Computed values

Task: estimate the DD-PBE0 result for an O vacancy holding one H in amorphous In-Ga-Zn oxide (In:Ga:Zn = 1:3:6) (remark: a learned potential made the glass; not checked against measurements).
Answer: standard deviation of the per-H reaction energy for H uptake by the vacancy from H$_2$ gas across sites, charge state 0 when empty, +1 when filled, E$_F$ at the conduction band minimum 0.30 eV and standard deviation of the per-H reaction energy for H uptake by the vacancy from H$_2$ gas across sites, charge state +2 when empty, +1 when filled, E$_F$ at the conduction band minimum 0.47 eV

Task: estimate the CCSD(T)//ωB97X-D3(BJ) result for gaseous CoMe (name: methylcobalt) (remark: not checked against measurements; a ground state's spin is unsure; spin-contaminated).
Answer: vertical electron detachment energy of the anion 0.77 eV

Q: What does ωB97X-D3(BJ) give for gaseous NbFCl2⁺ (doublet, cation of: dichlorofluoroniobium)?
A: The harmonic normal-mode frequency no. 1 of 6 counted from the lowest is 55 cm^-1, the harmonic normal-mode frequency no. 2 of 6 counted from the lowest is 117 cm^-1, the harmonic normal-mode frequency no. 3 of 6 counted from the lowest is 161 cm^-1, the harmonic normal-mode frequency no. 4 of 6 counted from the lowest is 483 cm^-1, the harmonic normal-mode frequency no. 5 of 6 counted from the lowest is 531 cm^-1 and the harmonic normal-mode frequency no. 6 of 6 counted from the lowest is 788 cm^-1.

Q: What does PBEsol give for diffusion of the interstitial O along the Σ3 (111)[1-10] symmetric tilt grain boundary in CsCl-type RhAl (remark: not checked against measurements)?
A: The point-defect segregation energy from bulk RhAl (negative if exothermic) is -1.19 eV.

Task: estimate the rev-vdW-DF2 result for As_Si in MoSi$_2$(112) (tetragonal phase, Si termination, depth 4.4 Å) (remark: this method missed its lab check on pure metals).
Answer: E$_{form}$(As_Si) with respect to AsH$_3$(g) − 3/2 H$_2$(g) and solid Si -0.22 eV

Q: What does PBEsol on r2SCAN+rVV10 geometries give for an orthorhombic (Pca2_1) Hf$_{0.5}$Zr$_{0.5}$O$_2$(001) ferroelectric capacitor with W(110) electrodes at zero bias (8 cation planes thick, ordered alloy, bcc W strained to fit the film, abrupt single-domain model, polarization counted from cubic fluorite, with Ti in place of all the outermost cations at its top interface) (remark: not checked against measurements; such voltages were far off in lab checks, mostly with the wrong sign)?
A: The V$_{bi}$ at D = 0 (top electron barrier minus bottom) is 0.05 V.

Task: estimate the ωB97X-D3(BJ) result for gaseous TaH3⁻ (quartet, anion of: tantalum trihydride).
Answer: harmonic normal-mode frequency no. 1 of 6 counted from the lowest 399 cm^-1, harmonic normal-mode frequency no. 2 of 6 counted from the lowest 474 cm^-1, harmonic normal-mode frequency no. 3 of 6 counted from the lowest 475 cm^-1, harmonic normal-mode frequency no. 4 of 6 counted from the lowest 1514 cm^-1, harmonic normal-mode frequency no. 5 of 6 counted from the lowest 1515 cm^-1 and harmonic normal-mode frequency no. 6 of 6 counted from the lowest 1595 cm^-1

Q: What does r2SCAN-D4//ωB97X-D3(BJ) give for the gas-phase dissociative ionization e⁻ + InH2(tBu) → InH(tBu)⁺ + H + 2 e⁻ (remark: not checked against measurements)?
A: The 0 K thermochemical limit for the reaction is 8.88 eV.

Q: What does scalar-relativistic r2SCAN give for a free pair of neutral nitrogen and neon atoms (lowest electronic state found, head-on collision, by centre-of-mass energy) (remark: not checked against measurements)?
A: The r$_{min}$(E = 1000 eV) is 0.264 Å and the r$_{min}$(E = 3000 eV) is 0.1447 Å.

Task: estimate the TASK on r2SCAN geometries result for B-doped Ge (Fd-3m, 3.12 at.% substitutional B, 1.4×10²¹ cm⁻³) (periodic array of neutral dopants, at the undoped r2SCAN lattice, no spin-orbit coupling, conduction band edge taken at L) (remark: the same calculation in HSE06 missed its lab check).
Answer: shift of the absorption edge to higher energy 0.884 eV, hole optical mass 0.303 m₀ and bare plasma frequency ω$_p$ 2.50 eV

Q: What does r2SCAN on r2SCAN+rVV10 geometries give for a C atom (in C2H5S; bonded to 3 H and C) of reacted EtSH (split into C2H5S (on Ta) and H (on Ta)) on bare Ta(110) slab (coverage 0.81 per nm²) (remark: other products may be lower)?
A: The C Bader charge (ground state) is -0.02 e, the Bader charge on C in the core-hole state, including the charge of the hole is -1.13 e and the Bader electron gain ΔN of the adsorbate in response to core ionization (overestimates the transferred charge) is 0.46.

Q: What does scalar-relativistic r2SCAN give for an isolated pair of neutral Cu and Pt atoms (lowest electronic state found)?
A: The highest occupied molecular orbital energy at a separation of 0.8 Å is -5.32 eV, the highest occupied molecular orbital energy at a separation of 0.9 Å is -5.15 eV, the highest occupied molecular orbital energy at a separation of 1 Å is -4.93 eV, the highest occupied molecular orbital energy at a separation of 1.1 Å is -4.73 eV, the highest occupied molecular orbital energy at a separation of 1.2 Å is -4.60 eV and the highest occupied molecular orbital energy at a separation of 1.3 Å is -4.55 eV.

Q: What does r²SCAN give for a Ga atom (bonded to 4 O at 1.82 to 1.91 Å) in amorphous phase of In-Ga-Zn-O with 1:1:2 cation stoichiometry (defect-free, quenched sample 4) (remark: such values missed their lab check; a learned potential made the glass)?
A: The ⁷¹Ga quadrupole coupling constant (C_Q) is 19.0 MHz and the electric field gradient asymmetry parameter is 0.44.

Task: estimate the scalar-relativistic CCSD(T) result for an isolated pair of neutral Br and Pb atoms (lowest electronic state found, relative to the separate atoms) (remark: not checked against measurements; lacks spin-orbit coupling, which matters here).
Answer: interaction energy ΔE$_{int}$ at 1.8 Å 7.103 eV, interaction energy ΔE$_{int}$ at 2 Å 0.935 eV, interaction energy ΔE$_{int}$ at 2.2 Å -1.861 eV and interaction energy ΔE$_{int}$ at 2.4 Å -2.974 eV

Task: estimate the B2GP-PLYP-D3(BJ)//ωB97X-D3(BJ) result for the gas-phase dissociative electron attachment e⁻ + SiH3(OSiMe3) → SiH2(OSiMe3)⁻ + H (remark: not checked against measurements).
Answer: 0 K thermochemical limit for the reaction 2.67 eV

Q: What does transition-state theory on HSE06-D3(BJ)//r2SCAN+rVV10 give for HfCl4 adsorbed on a full inhibitor layer of acetic acid (bound by AcOH + NH2* → C2H3O2* + NH3; 4.3 per nm²) on amorphous Si$_3$N$_4$ film surface with NH$_2$ and NH site densities of 4.3 and 4.3 nm⁻², respectively (1.16 nm² cell) (remark: not checked against measurements; one patch of a glass that a learned potential made; the slab has a lower form; with estimated vibrations)?
A: The Arrhenius E$_{des}$ for intact molecular desorption at 250 °C is 1.85 eV, the log10 of the rate constant for non-dissociative desorption in s⁻¹ at 150 °C is -4.0, the log10 of the rate constant for non-dissociative desorption in s⁻¹ at 250 °C is 0.2 and the log10 of the rate constant for non-dissociative desorption in s⁻¹ at 350 °C is 3.0.

Task: estimate the HSE06 on r2SCAN geometries result for an In atom (bonded to 5 O; to 4 O without the defect; 3.06 Å from the defect) at an O vacancy holding two H (charge +2; as one H on metal and a hydroxyl; the missing O was bonded to 4 In; nearest metals In at 1.9 Å, In at 2.2 Å, In at 2.3 Å, In at 2.3 Å and Zn at 3.5 Å) in amorphous In-Zn oxide (In:Zn = 1:1) (remark: such values missed their lab check, which had only other elements; a learned potential made the glass).
Answer: C_Q (e²qQ/h) of ¹¹⁵In 262 MHz

Q: What does optB88-vdW//rev-vdW-DF2 give for WOI$_3$_ads → WOI$_2$_ads + I_ads on silicon-terminated tetragonal WSi$_2$(112) (remark: this method puts whole depositions too far uphill; the surface itself rearranges)?
A: The Δ$_r$E for separately adsorbed species is -0.68 eV.

Q: What does LAK on r2SCAN geometries give for Te-doped Si (Fd-3m, 3.9×10²⁰ cm⁻³, 0.781 at.% substitutional Te) (periodic array of neutral dopants, at the undoped r2SCAN lattice, no spin-orbit coupling) (remark: not checked against measurements)?
A: The VBM shift upon doping, with host-core alignment is -0.040 eV, the Bloch spectral weight of the VB edge is 99 %, the Te contribution to the valence band maximum is 1.1 %, the ΔE$_{CBM}$ (doped minus undoped, host cores aligned) is -0.125 eV, the remaining spectral weight at the bottom of the conduction band is 78 % and the Te character at the bottom of the conduction band is 8.8 %.

Q: What does HSE06 give for a substitutional Zn impurity neighboring interstitial Fe (Zn$_{\mathrm{Si}}$–Fe$_{\mathrm{i}}$) in c-Si (charge 0, spin 2, about Cs symmetry, nucleus: Zn with 4 Si at 2.29 to 2.48 Å and 1 Fe at 2.41 Å, part of the defect, 2.41 Å from the atom with the most spin)?
A: The eQV_zz/h (⁶⁷Zn) is -32.1 MHz, the asymmetry parameter η is 0.40, the Voronoi spin population of the atom is 0.078 electrons, the s-orbital spin population in the atom's PAW sphere is -0.003 electrons, the p-orbital spin population in the atom's PAW sphere is 0.029 electrons and the d-projected spin magnetization within the atom's PAW sphere is 0.005 electrons.

Q: What does LAK on r2SCAN geometries give for a Ga atom (neighbours O at 1.86, 1.88, 1.89 and 1.92 Å; nearest metal Ga at 2.99 Å; 3.99 Å from the defect) at an O vacancy holding one H (charge 0; as H on metal; the missing O was bonded to 3 Ga; nearest metals Ga at 1.2 Å, Ga at 1.8 Å, Ga at 2.5 Å, Ga at 3.1 Å and Ga at 3.2 Å) in amorphous form of Ga$_2$O$_3$ (remark: a learned potential made the glass; this form is never the stable one in HSE06)?
A: The s-orbital spin population in the atom's PAW sphere is 0.002 electrons, the p-orbital spin population in the atom's PAW sphere is 0.002 electrons and the local d spin magnetization in the PAW sphere is 0.001 electrons.

Task: estimate the HSE06-D3(BJ) on r2SCAN+rVV10 geometries result for a parallel bilayer of CdI2-type ZnCl2 on H-MoTe2 in AbA AbC stacking (sites lettered from the bottom, anions in capitals, strained to a common lattice) (remark: not checked against measurements; sensitive to the layer spacing, which this method didn't relax).
Answer: energy difference ΔE with respect to the AbA BcA stacking order 83.53 meV per unit cell

Task: estimate the PBE0-D3(BJ)/SMD//B3LYP-D4 result for F⁻-induced Ge–Si bond scission in the SiGe model cluster Ge(SiH$_3$)$_2$(OH)-SiH$_3$ in water (3 further explicit waters, etchant at 1 mol/L, an alternative to the lowest path found, direct path with no adduct) (remark: this method missed its lab check; rough, as a constrained structure stands in for a saddle; ωB97M-V's barriers for Ge and SiGe are far above those from measured etch rates).
Answer: Δ‡G at 25 °C (greatest increase from the reactants or any preceding local minimum) 150.2 kJ mol⁻¹

Task: estimate the r²SCAN result for a Ga atom (bonded to 4 O; 3.95 Å from the defect) at interstitial H (charge -1; as H on metal; nearest metals Ga at 1.7 Å, Ga at 1.8 Å, Ga at 2.5 Å, In at 2.8 Å and Ga at 3.2 Å) in a-InGaZnO$_4$ cooled at a rate of 270 × 10¹² K/s (remark: such values missed their lab check; a learned potential made the glass; usually not the lowest form at this charge; includes a lasting rearrangement of the glass).
Answer: ⁷¹Ga quadrupole coupling constant (C_Q) 21.0 MHz and electric field gradient asymmetry parameter 0.65